At the r2SCAN level, monoclinic V3Te4 (space group C2/m) shows a density of states within about 0.2 eV of the Fermi level of 0.546 states/eV per atom, a spin polarisation near the Fermi level of 16.92 % and a largest spin moment on one atom of 2.228 μB. At the r2SCAN+rVV10 level, trigonal CaH2Se2 (space group P-3m1) shows a volume of 21.7 Å³ per atom. At the rVV10 level, face-centered cubic Ar (at a pressure of 1.5 GPa) shows a mean electron mass of 0.49 electron masses. Experiment gives Ar (solid, Fm-3m) at ambient pressure an electron mass of 0.45 m_e (from Wannier series of methyl iodide impurity, impurity absorption spectra). At the SevenNet-0 (machine-learned potential) level, Li2Tl2SiS6 (space group Cc) shows a lowest optical phonon at the zone centre (negative if imaginary) of 26.01 cm⁻¹. At the RS-DDH level, Cs2Rb2HgSb2 (space group R-3m) (+2% biaxial strain in the (0001) plane) shows a calculated smallest direct gap of 1.707 eV. At the MACE-MPA-0 (machine-learned potential) level, orthorhombic Fe4Pt3Pd (space group Pmmm) (remark: without LO-TO splitting) shows a top optical phonon of 201 cm⁻¹. According to MACE-MPA-0 (machine-learned potential), VAg6In (space group P4/mmm) (remark: not the ground state) has an elastic constant C44 of 35.13 GPa, a Poisson's ratio (Hill average) of 0.365, a longitudinal speed of sound in a polycrystal of 3.294 km/s, a transverse speed of sound in a polycrystal of 1.518 km/s and an elastic Debye temperature of 193.4 K. At the HSE06 level, monoclinic BaZrPbO5 (space group C2/c) (under biaxial strain of +1% in the (100) plane) shows a calculated smallest direct gap of 2.668 eV, an energy relative to the unstrained cell of 1.956 meV/atom and a mean in-plane stress, positive in tension of 2.096 GPa. At the PBEsol level, orthorhombic Fe3PtPd2Ni2 (space group Amm2) (under biaxial strain of -0.5% in the (010) plane) shows a volume of 12.5 Å³ per atom. According to HSE06+D3(BJ), NbVS4 (space group C2/m) has a largest spin moment on one atom of 1.361 μB. At the PBEsol level, tetragonal Ag2Al3 (space group I4/mmm) (at the lattice parameters of Ru2Al3) shows a calculated band gap of 0.00 eV. At the BEEF-vdW level, monoclinic Ba2PtCu (space group P2_1/m) shows a volume of 31.9 Å³ per atom.